Computed values

elemental tin (Sn) (I41/amd) (β-Sn structure, shear on the (010) plane in the [100] direction, all other stress components relaxed) was studied in PBEsol (remark: not checked against measurements; the structure may change to another form before the highest stress), where its γ_eng at τ_peak equals 14 %.
hafnium(IV) sulfide (HfS2) (P-3m1) (1T, shear along [2-1-10] on (0001), with the other stress components fully relaxed) was studied in r2SCAN+rVV10 (remark: not checked against measurements; the indices depend on the axes' setting, which may be turned 180° about c from the usual one), where its γ_eng at τ_peak equals 8.4 %.